Calculated properties

According to GGA-PBEsol, HfWTi₂O₈ in No. 47 has a first-shell W bond distance (max.) of 2.002 angstrom.

According to PBE+D3(BJ), ordered W₀.₇₅Mo₀.₂₅Te₂ in No. 6 (ε_biax = +1% in the (001) plane) has a first-shell W bond distance (max.) of 2.879 angstrom and a (001) out-of-plane strain of -1.128 %.

At the rev-vdW-DF2 level, WGeSiO6 in P2 (at 6 GPa) shows a first-shell W bond distance (max.) of 1.832 angstrom and a volumetric strain of -15.77 %.

According to GGA-PBEsol, W3MoSi8 in C2/m (at 4 GPa) has a first-shell W bond distance (max.) of 2.607 angstrom and a volumetric strain of -1.673 %.

At the GGA-PBEsol level, Ta₂W in No. 69 shows a first-shell W bond distance (max.) of 2.813 angstrom.

According to GGA-PBE, Nb₃W₃C₅ in No. 8 (uniaxial strain ε = +1.6% along [100]) has a first-shell W bond distance (max.) of 2.231 angstrom and a strain averaged over the two transverse directions of -0.410 %.

At the PBE+D3(BJ) level, WSSe in No. 8 (ε_biax = +0.8% in the (100) plane) shows a first-shell W bond distance (max.) of 2.544 angstrom and a (100) out-of-plane strain of -0.289 %.

According to GGA-PBE, ordered W₀.₅Mo₀.₅ in No. 65 (ε_biax = -1.5% in the (010) plane) has a first-shell W bond distance (max.) of 2.758 angstrom and a (010) out-of-plane strain of 1.371 %.

According to PBE+D3(BJ), ordered WSe₀.₂₅S₁.₇₅ in No. 8 (ε_biax = -3.6% in the (100) plane) has a first-shell W bond distance (max.) of 2.512 angstrom and a (100) out-of-plane strain of 1.281 %.

At the r²SCAN level, TiTa2W3 in P2/m (-1.2% biaxial strain in the (100) plane) shows a first-shell W bond distance (max.) of 3.226 angstrom and a (100) out-of-plane strain of 1.300 %.

According to r2SCAN+D3(BJ), W₂TiMoSe₈ in No. 25 (ε_biax = +2% in the (010) plane) has a first-shell W bond distance (max.) of 2.549 angstrom and a (010) out-of-plane strain of -0.836 %.

According to GGA-PBEsol, TiW4 in Fmmm (+0.8% biaxial strain in the (001) plane) has a first-shell W bond distance (max.) of 2.758 angstrom and a (001) out-of-plane strain of -0.681 %.

According to GGA-PBEsol, WSi₃O₈ in No. 5 (uniaxial strain ε = +2% along [001]) has a first-shell W bond distance (max.) of 1.876 angstrom and a strain averaged over the two transverse directions of -0.358 %.

According to r²SCAN, alpha-tungsten diphosphide (uniaxial strain ε = +1.2% along [001]) has a first-shell W bond distance (max.) of 3.181 angstrom and a strain averaged over the two transverse directions of -0.336 %.

At the GGA-PBE level, Ta2WGe6 in C222 shows a first-shell W bond distance (max.) of 2.893 angstrom.

According to GGA-PBEsol, TiWO₅ in No. 38 has a first-shell W bond distance (max.) of 2.002 angstrom.

According to GGA-PBEsol, W₂Nb₃ in No. 69 (ε_biax = -1% in the (001) plane) has a first-shell W bond distance (max.) of 3.206 angstrom and a (001) out-of-plane strain of 1.185 %.

According to GGA-PBE, HfWO5 in Pm (+3% biaxial strain in the (100) plane) has a first-shell W bond distance (max.) of 2.042 angstrom and a (100) out-of-plane strain of -2.007 %.

According to GGA-PBE, TaWMo₂ in No. 10 (ε_biax = -2% in the (001) plane) has a first-shell W bond distance (max.) of 2.829 angstrom and a (001) out-of-plane strain of 2.040 %.

At the GGA-PBE level, TaW3Si8 in Pmmm (+1% biaxial strain in the (001) plane) shows a first-shell W bond distance (max.) of 2.662 angstrom and a (001) out-of-plane strain of -0.365 %.

According to GGA-PBEsol, W₃Mn₃B₄ in No. 38 (uniaxial strain ε = +1% along [001]) has a first-shell W bond distance (max.) of 2.334 angstrom and a strain averaged over the two transverse directions of -0.249 %.

According to r2SCAN+D3(BJ), ordered TaW₀.₅Mo₀.₅S₄ in No. 8 (ε_biax = +2.4% in the (001) plane) has a first-shell W bond distance (max.) of 2.436 angstrom and a (001) out-of-plane strain of -1.176 %.

At the r2SCAN+D3(BJ) level, ordered W₀.₅Mo₀.₅PI in No. 26 (pressurized to 4 GPa) shows a first-shell W bond distance (max.) of 2.952 angstrom and a volumetric strain of -7.763 %.

At the GGA-PBE level, ordered WGe₀.₅Si₁.₅ in No. 38 (uniaxial strain ε = +1% along [100]) shows a first-shell W bond distance (max.) of 2.718 angstrom and a strain averaged over the two transverse directions of -0.139 %.